PBE+D3(BJ) run on NbSeS (#2) (remark: doubtful) finished: density of states within about 0.4 eV of the Fermi level = 0.681 states/eV per atom
LAK run on Ag2PdO2 (Immm), (100) surface, 9.2 Å film finished: theoretical band gap = 0.0 eV
PBE+D3(BJ) run on InSb3Se3Te3 (#6) finished: formation energy = -0.2 eV per atom
PET-OMat-S (machine-learned potential) run on Sc3Al (#221) finished: formation energy = -0.2 eV per atom
DFT (PBEsol) run on La2TaSbO8 (#8) (remark: doubtful) finished: hole mass (harmonic mean over directions) = 2.415 m_e
WC run on NiCuAl2 (#123) finished: density of states within about 0.2 eV of the Fermi level = 0.236 states/eV per atom
DFT-LDA run on CuH2 (100) (#136), 8.3 Å film finished: surface energy = 0.2 J/m²
rVV10 run on SbOBr3 (#12), neutral Br vacancy (site 2 of 3), 30-atom cell finished: density of states within about 0.4 eV of the Fermi level = 0.602 states/eV per atom
RPBE run on pyrite-type PdSe2 (001), 9.2 Å film finished: density of states within about 0.2 eV of the Fermi level = 0.404 states/eV per atom
r2SCAN meta-GGA run on SnGeCSi5 (P1), Al substituting for Ge, 1 in 4 finished: substitution energy = 0.1 eV
r2SCAN meta-GGA run on LuBiV2O8 (#82) finished: density = 7.043 g/cm³, mean distance to the nearest neighbour = 1.836 Å, lattice constant a = 5.056 Å, lattice constant c = 11.32 Å, mean distance from Lu to its 8 nearest neighbours = 2.348 Å, mean distance from Bi to its 8 nearest neighbours = 2.431 Å
DFT (PBE) run on GeSi2N4 (#6), neutral Ge vacancy (site 2 of 2), 28-atom cell finished: theoretical widest gap near the Fermi level = 2.980 eV, theoretical gap between filled and empty levels = 0.000 eV
TPSS run on ordered Hg0.5Zn0.5Se0.5Te0.5 (#160), In-on-Hg substitution, 1 in 7 (remark: doubtful: it includes the strain energy of another functional's geometry) finished: substitution energy = -0.3 eV
PET-OMat-S (machine-learned potential) run on Bi2Sb2SeTe5, neutral Te vacancy (next to 2 Bi and 1 Sb) in a sheet, 20-atom cell, from the pure elements finished: formation energy = 1.3 eV
DFT (PBE) run on BaPtP (#198) finished: density of states within about 0.4 eV of the Fermi level = 0.408 states/eV per atom
PW91 run on Ag, slab cut parallel to the (10-10) plane, about 10 Å thick, with Cu for the outermost Ag finished: density of states within about 0.2 eV of the Fermi level = 0.289 states/eV per atom
r²SCAN+D3(BJ) run on InSbSTe2 (#160), two-dimensional structure, 1 layer (remark: doubtful) finished: electron affinity = 5.3 eV
optB88-vdW run on zincblende InBi (110), 14.2 Å film finished: work function = 4.2 eV
DFT (PBEsol) run on O'3-NaNiO2 (#12) finished: magnetic moment = 0.2 μB per atom
r2SCAN meta-GGA run on TiMoC (100) (#119), 4.2 Å film finished: work function = 3.9 eV
r²SCAN+D3(BJ) run on InSe (#2) finished: lattice constant a = 4.104 Å, lattice constant b = 4.748 Å, lattice constant c = 6.209 Å, density = 6.009 g/cm³, mean distance to the nearest neighbour = 2.675 Å, mean distance from In to its 4 nearest neighbours = 2.709 Å; vs lab value: InSe (phase not stated): density 5.55 g/cm³
PET-OMAD-S+D3(BJ) (machine-learned potential) run on wurtzite ZnS (10-10) (#186), 13.1 Å film finished: surface energy = 0.7 J/m²
PET-MAD-S 1.6+D3(BJ) (machine-learned potential) run on MoSeTe (#31) finished: formation energy = -0.5 eV per atom
DFT (PBE) run on AgCrTe2 (11-20) (#160), 6.2 Å film finished: mean distance to the nearest neighbour = 2.693 Å, distance between the film's outermost nuclei = 4.538 Å, shortest distance between two atoms = 2.656 Å
DFT (PBEsol) run on Ga3As2Sb (P3m1), (11-20) surface, 8.4 Å film finished: theoretical smallest direct gap = 0.899 eV
HSE06 hybrid DFT run on 2H-MoSe2, Nb-on-Mo substitution, under +3.6% of biaxial strain in the (0001) plane, 1 in 8 (remark: doubtful) finished: net spin moment of the cell = 0.498 μB, largest spin moment on one atom = 0.131 μB
DFT (PBEsol) run on CoIrNi2Si8 (R-3m) finished: density = 6.116 g/cm³, mean distance to the nearest neighbour = 2.319 Å, lattice constant a = 3.841 Å, lattice constant c = 37.82 Å, mean distance from Co to its 8 nearest neighbours = 2.312 Å, mean distance from Ir to its 8 nearest neighbours = 2.424 Å
PW91 run on SrAlSi (#187), Sb-on-Si substitution, 1 in 8 finished: density of states within about 0.4 eV of the Fermi level = 0.427 states/eV per atom
DFT (PBEsol) run on Rb2SbCl6 (111) (#225), 17.5 Å film finished: work function = 5.2 eV
HSE06@PBE run on Cs2SnI6 (111) (#225), 20.9 Å film finished: theoretical smallest direct gap = 1.113 eV
rVV10 run on In7Sb7S7P2Te12 (#146), far pair (remark: doubtful: the reference from which the result counts may be unsound) finished: interaction energy of the pair (negative for attraction) = 0.423 eV
BLYP run on ZrSn3S4Se4 (#156), Sb-on-S substitution (site 1 of 4), 1 in 12 (remark: doubtful: the moment doesn't fit the electron count, so bands are partly filled on this k-mesh) finished: net spin moment of the cell = 0.751 μB, largest spin moment on one atom = 0.102 μB